Computed values

Crystal; Symmetry; Method; Net moment [μB per atom]
Ag4Au4Cd; I4/mmm; r2SCAN meta-GGA; 0.0